- tetragonal Al<sub>9</sub>NbTa<sub>2</sub> in I4/mmm: PBEsol density of states N(E) averaged over approximately E<sub>F</sub> ± 0.4 eV 0.182 states/eV per atom